- tetragonal InPdZr6 (I4/mmm, tetragonal), (1 0 0)-oriented surface, 11.0 Å film: HSE12s calculated bandgap energy 0.00 eV